First-principles data

Compound & Symmetry & Case & Theory & Result & lab value \\
\hline
Zn2SeTe & P-4m2 & - & DFT-PBEsol & theoretical direct gap E$_g$,dir 0.911 eV & ZnSe0.5Te0.5 (alloy, F-43m): band gap = 2.12 eV \\
monoclinic copper vanadium oxide Cu$_2$V$_2$O$_7$ & C2/m, #12 & - & PET-OMat-S (machine-learned potential) & frequency of the lowest Γ-point optical mode (negative values denote imaginary frequencies) 35.48 1/cm & - \\
tetragonal magnesium zirconium silicide MgZr$_{11}$Si$_8$ & P4/m, #83 & - & PET-OMat-S (machine-learned potential) & Hill-averaged shear modulus G$_H$ 82.78 GPa; Hill-averaged Young's modulus 202.5 GPa; C11 239.3 GPa; C12 54.35 GPa; C13 81.45 GPa; C33 186.7 GPa & - \\
CdSe & - & sheet & HSE03 & E$_{vac}$ − E$_{CBM}$ 4.38 eV & - \\